Ca₄Nb₄Sn₃Ge (Amm2, no. 38) by vdW-DF2 → density of states within about 0.4 eV of the Fermi energy 0.638 states/eV per atom
NiNbGe2 (P4/nmm) by PBEsol → density of states within about 0.4 eV of the Fermi energy 0.604 states/eV per atom, spin polarization P close to the Fermi level -5.59 %, maximum atom-resolved spin moment 0.202 Bohr magnetons
FeNiB (Pnma, no. 62) by r2SCAN+rVV10 → density of states within about 0.4 eV of the Fermi energy 0.406 states/eV per atom, spin polarization P close to the Fermi level -47.08 %, maximum atom-resolved spin moment 2.688 Bohr magnetons
Y4AgSeS2 (P2/m), neutral Se-on-S antisite (site 1 of 2), 32-atom cell by HSE06 → density of states within about 0.4 eV of the Fermi energy 0.449 states/eV per atom
Hf₂RhAl₃ (R3̄m, no. 166), nickel dopant on a rhodium site (NiRh), 1-in-4 replacement by PBEsol → density of states within about 0.4 eV of the Fermi energy 0.768 states/eV per atom
ZrNi8Zn3 (P3m1) by LDA → density of states within about 0.4 eV of the Fermi energy 1.002 states/eV per atom
Zr3MoRh2 (P4/mmm), Nb substituting for Zr (14-fold site), 1 in 12 by r²SCAN → density of states within about 0.4 eV of the Fermi energy 0.633 states/eV per atom
AgGa₂Se₄ (P4̄2m, no. 111), neutral missing selenium atom (VSe), calculated in a cell of 28 atoms by PBEsol → density of states within about 0.4 eV of the Fermi energy 0.338 states/eV per atom
Sc₆In₂O (Fm3̄m, no. 225), neutral missing scandium atom (VSc), calculated in a cell of 36 atoms by LDA → density of states within about 0.4 eV of the Fermi energy 1.014 states/eV per atom
Ge₂C (I4̄m2, no. 119) by LAK (remark: doubtful: the average over energy may be far from the value at the Fermi level itself, and can even change the other way) → density of states within about 0.4 eV of the Fermi energy 0.030 states/eV per atom
Ta₄Nb₃VW₄Mo₄ (Amm2, no. 38) by r²SCAN → density of states within about 0.4 eV of the Fermi energy 0.728 states/eV per atom, excess enthalpy over a mechanical mixture of Cmmm TaNbWMo and Cmmm TaVWMo 7.254 meV atom⁻¹
NpAl3 (Pm-3m), Nb substituting for Np, 1 in 8 by PBEsol (remark: not the ground state) → density of states within about 0.4 eV of the Fermi energy 1.437 states/eV per atom, spin polarization P close to the Fermi level 65.27 %, cell spin magnetic moment 27.48 Bohr magnetons, maximum atom-resolved spin moment 3.373 Bohr magnetons
ordered AlAs₀.₅Sb₀.₅ (Cm, no. 8) by TM → density of states within about 0.4 eV of the Fermi energy 0.312 states/eV per atom
Ru3Rh2CoAl6 (C2/m) by r2SCAN+SOC (remark: doubtful: the average over energy may be far from the value at the Fermi level itself, and can even change the other way) → density of states within about 0.4 eV of the Fermi energy 0.380 states/eV per atom
Pd₄AuSnAs₂ (Immm, no. 71) by LDA → density of states within about 0.4 eV of the Fermi energy 0.468 states/eV per atom
TiNb₃Co₈ (P3m1, no. 156), tin dopant on a niobium site (SnNb) (next to 12 Co and 4 Nb), 1-in-9 replacement by PBEsol → density of states within about 0.4 eV of the Fermi energy 1.398 states/eV per atom, spin polarization P close to the Fermi level -7.69 %, cell spin magnetic moment 8.808 Bohr magnetons, maximum atom-resolved spin moment 0.559 Bohr magnetons
Ba2AgAuSb2 (P-6m2), neutral Au vacancy, 24-atom cell by r²SCAN → density of states within about 0.4 eV of the Fermi energy 0.191 states/eV per atom
1T-niobium disulphide (P3̄m1, no. 164), zinc dopant on a niobium site (ZnNb), 25% Zn-doped by rVV10 → density of states within about 0.4 eV of the Fermi energy 0.375 states/eV per atom
BaZnGa2Al (I-4m2) by SOGGA → density of states within about 0.4 eV of the Fermi energy 0.344 states/eV per atom
Hf₃In₄ (P4/mbm, no. 127), yttrium dopant on a hafnium site (YHf) (10-fold site), 1-in-12 replacement by r²SCAN → density of states within about 0.4 eV of the Fermi energy 0.599 states/eV per atom
Ca₂Pt₃CuGa₄ (P4̄m2, no. 115) by PBEsol → density of states within about 0.4 eV of the Fermi energy 0.478 states/eV per atom
Cs₅Hg₁₉ (I4/m, no. 87), aluminum dopant on a mercury site (AlHg) (4-fold site), 1-in-19 replacement by r²SCAN → density of states within about 0.4 eV of the Fermi energy 0.436 states/eV per atom
AgCu2AuSn2 (Cmcm) by HISS → density of states within about 0.4 eV of the Fermi energy 0.253 states/eV per atom
Ti₄W₄C₅ (R3m, no. 160), phosphorus dopant on a carbon site (PC) (site 2 of 3), 1-in-10 replacement by r2SCAN+D3(BJ) → density of states within about 0.4 eV of the Fermi energy 0.440 states/eV per atom
W₂MoCrN₄ (P6̄m2, no. 187), neutral carbon interstitial (Cᵢ), calculated in a cell of 32 atoms by r2SCAN+SOC → density of states within about 0.4 eV of the Fermi energy 0.493 states/eV per atom
SnMoTe4 (P-6m2) by HSE06 (remark: doubtful) → density of states within about 0.4 eV of the Fermi energy 0.323 states/eV per atom
WRh6Sn (P4/mmm) by r2SCAN+D3(BJ) → density of states within about 0.4 eV of the Fermi energy 0.619 states/eV per atom
Ta₂W₂Ru (I4/mmm, no. 139), neutral missing tungsten atom (VW), calculated in a cell of 25 atoms by HSE06 → density of states within about 0.4 eV of the Fermi energy 0.419 states/eV per atom
YPdSn (P31m, no. 157), nickel dopant on a palladium site (NiPd) (next to 6 Sn and 3 Y), 1-in-9 replacement by HSE06 → density of states within about 0.4 eV of the Fermi energy 0.308 states/eV per atom
WMo₉Ge₄Si₂ (P1, no. 1) by r²SCAN → density of states within about 0.4 eV of the Fermi energy 0.602 states/eV per atom
CsCl-type PdIn, tungsten dopant on an indium site (WIn), 1-in-16 replacement by HSE06 → density of states within about 0.4 eV of the Fermi energy 0.382 states/eV per atom
Y₄IrTe₃ (Cmmm, no. 65) by HSE06 → density of states within about 0.4 eV of the Fermi energy 0.495 states/eV per atom